Simulation summary

Cd-doped m-ZrO2 (P21/c), 3.12 cat% Cd, with 1.56% compensating O vacancies, fully relaxed Zr31CdO63 supercell, one special quasi-random structure by r2SCAN+rVV10 => effective coordination number of Cd 5.7, mean bond length of Cd 2.256 Å, effective coordination number of Zr 6.6, mean bond length of Zr 2.139 Å, effective coordination number of O 3.4, mean bond length of O 2.142 Å